1. Hg2WO4 (space group C2/c): hybrid DFT (HSE06) computed bandgap 2.63 eV
2. NiZnSb (space group F-43m): DFT (r2SCAN) computed bandgap 0.00 eV
3. ordered SnTe0.75S0.25 (space group Pmn2_1): hybrid DFT (HSE06) computed bandgap 0.58 eV
4. In15TcSe16S8 (space group P1): hybrid DFT (HSE06) computed bandgap 1.69 eV
5. defect chalcopyrite CdGa2Te4: G0W0 with spin-orbit coupling computed bandgap 2.00 eV
6. Li2MgZrO4 (space group I-4m2): an optimally tuned hybrid with spin-orbit coupling computed bandgap 5.77 eV
7. Ca3Ni2Ga9 (space group Immm): r²SCAN+rVV10 computed bandgap 0.00 eV
8. LiSc(SeO4)2 (space group I-4): hybrid DFT (HSE06) computed bandgap 5.36 eV
9. TaPtTe5 (space group Cmcm): rev-vdW-DF2 computed bandgap 0.00 eV
10. Ca24Co5InO36 (space group P-3): hybrid DFT (HSE06) computed bandgap 1.92 eV
11. ZnAlPS (space group R3m), start: r²SCAN: GW (G₀W₀@r²SCAN) computed bandgap 3.41 eV
12. CuZnGaS3 (space group I-42d): hybrid DFT (HSE06) computed bandgap 2.41 eV